{"compound": "α-cristobalite SiO2(101) with 4.9 single silanols per nm²", "system": "band of the Si-O stretch of O bonded to Hf and Si (mixed with the Hf-O stretch of O bonded to Hf and Si; one mode per cell) at the reacting site before the step O-HfI3* + NH3 → O-HfI2(NH2)* + HI (earlier: HfI4 binds at O-H and loses I as HI), 1.6 nm² cell", "method": "r2SCAN+rVV10", "remark": "such values missed their lab check in r2SCAN+rVV10", "harmonic vibrational frequency [cm-1]": 1018, "ω_harm (D in place of H) [cm-1]": 1019}